Computed values

Within r2SCAN meta-GGA, cubic MgMnN$_{2}$ (Fd-3m, cubic) is found to have a mean atomic volume of 9.0 Å³/atom.
Within DFT (PBE), orthorhombic KCuS (Pnma, orthorhombic) is found to have a mean atomic volume of 30.4 Å³/atom.
trigonal TlFe(SO$_{4}$)$_{2}$ (P-3, trigonal) was studied in r2SCAN meta-GGA, where its mean atomic volume equals 14.2 Å³/atom.
Within r2SCAN meta-GGA, monoclinic K$_{5}$Ni$_{2}$O$_{6}$ (C2, monoclinic) is found to have a mean atomic volume of 19.0 Å³/atom.